DFT results

At the HSE level, a Si DB backed by three C atoms near the 4H-SiC(11-20)/SiO2 interface (0.8 Å into the 4H-SiC from interface 1, total charge 0, reaction: Si-H + H′2 → Si-H′ + HH′) (remark: one path at one site in one model; an end point may not be fully relaxed; this method missed its lab check) shows an energy of the initial state relative to the neutral passivated site alone and H2 in the gas of 0.10 eV and an energy of the transition state relative to the neutral passivated site alone and H2 in the gas of 2.71 eV. At the HISS level, an O dangling bond with one Si back-bond near the SiO2/Si0.75Ge0.25(110) interface, with the Si0.75Ge0.25 strained to Si (5.7 Å into the amorphous SiO2 from interface 1, total charge 0, reaction: O-H + H′2 → O-H′ + HH′) (remark: one path at one site in one model; the same calculation in HSE06 missed its lab check) shows an energy of the initial state relative to the neutral passivated site alone and H2 in the gas of 0.06 eV, an energy of the transition state relative to the neutral passivated site alone and H2 in the gas of 3.05 eV and an energy of the final state relative to the neutral passivated site alone and H2 in the gas of 0.06 eV. At the r²SCAN level, an unsaturated bond on a Ga atom bonded to three N atoms, close to the interface of SiO2 on the polar faces of GaN (0.7 Å into the GaN from interface 1, the Ga face, (0001), of GaN against SiO2, total charge 0, reaction: among the atoms of Ga-H + H′2, a step that breaks Ga-O, Ga-H and H-H and forms Ga-H and H-H) (remark: one path at one site in one model; not checked against measurements) shows an energy of the initial state relative to the neutral passivated site alone and H2 in the gas of -0.03 eV.